First-principles data

| Crystal | Space group | Functional | Result |
|---|---|---|---|
| Nd5AgSe8 | I-4, No. 82 | r2SCAN+rVV10 | V/N 25.1 Å³/atom |
| SnSb2Te3 | P-3m1, No. 164 | r2SCAN+rVV10 | V/N 31.9 Å³/atom |
| IrCuAl2 | Cmme, No. 67 | DFT (r2SCAN) | shear modulus 107 GPa; Young's modulus 271 GPa |
| ScWN3 | R3c | an optimally tuned hybrid (PBE-based) | tuned short-range exact-exchange mixing parameter 12.9 %; spread Ω of the Wannier function used in the optimal tuning 1.97 Å² |